First-principles data

| Formula | Space group | Case | Functional | Remark | Result |
|---|---|---|---|---|---|
| Ga4PAs2Sb | P1 | P1 order with 60% unlike pairs | HSE06+D3(BJ) | doubtful: it includes the strain energy of another functional's geometry | E − E(Cm ordering) -1.585 meV/atom |
| YAH (yttrium orthoaluminate) | - | -2.4% uniaxial strain along [1-100], other dimensions held | r2SCAN | - | conduction-band effective mass 0.42 m0 |